First-principles data

* monoclinic Y3Si3Cl2 (C2/m): r2SCAN+rVV10 highest plasma frequency of any direction 2.93 eV, ratio of the middle to the lowest plasma frequency 2.1
* triclinic Re4Al11 intermetallic (P-1): r2SCAN+rVV10 highest plasma frequency of any direction 1.93 eV, difference between the highest and the lowest plasma frequency 0.69 eV
* Lu2Ni2Pb (I41/amd): r2SCAN+rVV10 highest plasma frequency of any direction 5.48 eV, difference between the highest and the lowest plasma frequency 3.39 eV
* hexagonal Rh3InPb2 intermetallic (P63/mmc): r2SCAN+rVV10 highest plasma frequency of any direction 6.26 eV, difference between the highest and the lowest plasma frequency 4.28 eV
* trigonal calcium indium nitride CaIn5N2 (P-3m1): r2SCAN+rVV10 highest plasma frequency of any direction 5.47 eV, difference between the highest and the lowest plasma frequency 4.84 eV
* orthorhombic yttrium gallium germanide Y2Ga3Ge3 (Amm2): r2SCAN+rVV10 highest plasma frequency of any direction 5.94 eV, difference between the highest and the lowest plasma frequency 2.76 eV
* ReCu3Al2 (P4/nmm): r2SCAN+rVV10 highest plasma frequency of any direction 6.25 eV, difference between the highest and the lowest plasma frequency 4.47 eV
* tetragonal tantalum sulfide Ta2S (P4/nmm): r2SCAN+rVV10 highest plasma frequency of any direction 3.81 eV, difference between the highest and the lowest plasma frequency 1.19 eV
* trigonal silver telluride AgTe2 (P-3m1): r2SCAN+rVV10 highest plasma frequency of any direction 7.80 eV, mean plasma frequency within the layers 6.50 eV
* ThPd2H (I4/mmm): r2SCAN+rVV10 highest plasma frequency of any direction 4.37 eV, difference between the highest and the lowest plasma frequency 1.38 eV
* tetragonal potassium palladium hydride KPdH4 (P4/mmm): r2SCAN+rVV10 highest plasma frequency of any direction 6.37 eV
* tetragonal cesium platinum germanide CsPt4Ge3 (P4/mmm): r2SCAN+rVV10 highest plasma frequency of any direction 4.11 eV, difference between the highest and the lowest plasma frequency 1.86 eV
* rhombohedral niobium carbide Nb4C3 (R-3m): r2SCAN+rVV10 highest plasma frequency of any direction 3.90 eV, difference between the highest and the lowest plasma frequency 1.43 eV
* orthorhombic Ca3Tl5 intermetallic (Cmcm): r2SCAN+rVV10 highest plasma frequency of any direction 3.40 eV, difference between the highest and the lowest plasma frequency 0.09 eV
* tetragonal potassium copper sulfide KCu4S3 (P4/mmm): r2SCAN+rVV10 highest plasma frequency of any direction 2.59 eV, difference between the highest and the lowest plasma frequency 1.36 eV
* rhombohedral yttrium rhenium iodide Y2Re2I (R-3m): r2SCAN+rVV10 highest plasma frequency of any direction 2.76 eV, ratio of the middle to the lowest plasma frequency 3.8
* Ni8Bi8SI2 (Pmmn): r2SCAN+rVV10 highest plasma frequency of any direction 3.39 eV, difference between the highest and the lowest plasma frequency 2.69 eV
* orthorhombic Ta4BC3 (Cmcm): r2SCAN+rVV10 highest plasma frequency of any direction 5.91 eV, difference between the highest and the lowest plasma frequency 3.84 eV
* trigonal niobium carbide Nb6C7 (P-3m1): r2SCAN+rVV10 highest plasma frequency of any direction 3.90 eV, difference between the highest and the lowest plasma frequency 1.48 eV
* tetragonal calcium thallium fluoride Ca5Tl4F2 (I4/mmm): r2SCAN+rVV10 highest plasma frequency of any direction 5.93 eV, difference between the highest and the lowest plasma frequency 4.28 eV
* tetragonal strontium thallium bromide Sr7Tl6Br2 (I4/mmm): r2SCAN+rVV10 highest plasma frequency of any direction 5.07 eV, difference between the highest and the lowest plasma frequency 4.61 eV
* TaNb5Te4 (P4/mmm): r2SCAN+rVV10 highest plasma frequency of any direction 4.97 eV, difference between the highest and the lowest plasma frequency 3.61 eV
* monoclinic titanium tantalum telluride TiTaTe4 (P2/m): r2SCAN+rVV10 highest plasma frequency of any direction 4.22 eV, mean plasma frequency within the layers 4.12 eV
* Pt2SbTe2 (R3m): r2SCAN+rVV10 highest plasma frequency of any direction 3.51 eV, mean plasma frequency within the layers 3.51 eV